{"compound": "YZrF7", "space_group": "P21", "method": "an optimally tuned hybrid (PBE-based, with a spin-orbit correction)", "calculated E_g^dir − E_g (optimally tuned hybrid) [eV]": 0.02}
{"compound": "ordered Cd₀.₆Zn₀.₄Te₀.₂Se₀.₈", "space_group": "No. 44", "method": "an optimally tuned hybrid (PBE-based, with a spin-orbit correction)", "calculated E_g^dir − E_g (optimally tuned hybrid) [eV]": 0.00}
{"compound": "La₃SbS₆", "space_group": "No. 36", "method": "an optimally tuned hybrid (PBE-based, with a spin-orbit correction)", "calculated E_g^dir − E_g (optimally tuned hybrid) [eV]": 0.16}
{"compound": "AgNa₂Sb", "space_group": "No. 63", "method": "an optimally tuned hybrid (PBE-based, with a spin-orbit correction)", "calculated E_g^dir − E_g (optimally tuned hybrid) [eV]": 0.06}
{"compound": "Ag2CdSiSeS3", "space_group": "Pmn21", "method": "an optimally tuned hybrid (PBE-based, with a spin-orbit correction)", "calculated E_g^dir − E_g (optimally tuned hybrid) [eV]": 0.00}
{"compound": "InSbS₃", "space_group": "No. 62", "method": "an optimally tuned hybrid (PBE-based, with a spin-orbit correction)", "calculated E_g^dir − E_g (optimally tuned hybrid) [eV]": 0.15}
{"compound": "monoclinic silver(I,III) oxide", "method": "an optimally tuned hybrid (PBE-based, with a spin-orbit correction)", "calculated E_g^dir − E_g (optimally tuned hybrid) [eV]": 0.25}
{"compound": "ordered In₀.₅Ga₀.₅Te₀.₅Se₀.₅", "space_group": "No. 187", "method": "an optimally tuned hybrid (PBE-based, with a spin-orbit correction)", "calculated E_g^dir − E_g (optimally tuned hybrid) [eV]": 0.00}